| compound | case | method | remark | reaction energy for separately adsorbed reactants and products [eV] |
|---|---|---|---|---|
| reaction N2H4* → 2 NH2* on Mo(110) precovered with 1.7 PhEt per nm² | 1.75 nm² cell, PhEt: ethylbenzene | r²SCAN+rVV10//rev-vdW-DF2 | not checked against measurements; the search may have missed a lower arrangement of the layer | -3.04 |
| dissociation step *CCO → *CO + *C on the (10-15) facet of Ru | - | RPBE//rev-vdW-DF2 | not checked against measurements | -0.33 |